Simulation summary

## RbCl₂F (P4/mmm), +1% strain along [100], no Poisson relaxation
r2SCAN meta-GGA results
energy relative to the unstrained cell: 0.259 meV/atom
uniaxial stress, positive in tension: 0.305 GPa

## Sc₄PAsBi₂ (P2/m)
SevenNet-0 (machine-learned potential) results
lowest optical phonon at the zone centre (negative if imaginary): 38.14 cm⁻¹

## RaAl₂Br₆ (R3)
SOGGA results
remark: doubtful: it includes the strain energy of another functional's geometry
formation energy: -1.4 eV per atom

## Sc2Pt4ZnCd (Cmmm)
optB86b-vdW results
remark: doubtful: it includes the strain energy of another functional's geometry
energy of mixing from ScPt2Zn and ScPt2Cd in the I4/mmm structure: 8.252 meV/atom

## ScInZnSe₃ (Cmcm), -1% (010) biaxial strain
DFT (PBEsol) results
lowest optical phonon at the zone centre (negative if imaginary): 25.37 cm⁻¹

## Pb₃ZnSTe₂Se (Pm)
r2SCAN+rVV10+SOC results
volume: 30 Å³ per atom

## Na₂InAlSe₃S (P1)
r2SCAN meta-GGA results
density: 3.486 g/cm³
mean distance to the nearest neighbour: 2.466 Å
lattice constant a: 6.573 Å
lattice constant b: 6.642 Å
lattice constant c: 6.755 Å
mean distance from Se to its 4 nearest neighbours: 2.693 Å

## TiNbZn2 (P4/mmm), +2% uniaxial strain along [100]
HSE06 hybrid DFT results
calculated band gap: 0.0 eV

## Hf₂NbC₂N (I4mm), at the lattice parameters of Hf₂ZrC₂N
EV93 results
density of states within about 0.2 eV of the Fermi level: 0.297 states/eV per atom
Drude plasma energy (mean over directions): 5.644 eV
Drude plasma energy (in the basal plane): 6.308 eV
Drude plasma energy (along c): 3.999 eV
resistivity times mean free path, ρλ (mean over directions): 11.14 10⁻¹⁶ Ω m²
resistivity times mean free path, ρλ (in the basal plane): 9.364 10⁻¹⁶ Ω m²

## Cd₂Hg₄Se₅S (Cm)
DFT (PBEsol) results
volume: 28 Å³ per atom

## BaCaF4 (Cmc21)
DFT (PBEsol) results
static dielectric constant: 10

## wolframite-type ScTaO₄, -1% [100] uniaxial strain
r2SCAN meta-GGA results
lattice constant a: 4.758 Å
lattice constant b: 5.716 Å
lattice constant c: 5.127 Å
density: 6.905 g/cm³
mean distance to the nearest neighbour: 1.951 Å
shortest distance from Sc to its first shell of neighbours: 2.074 Å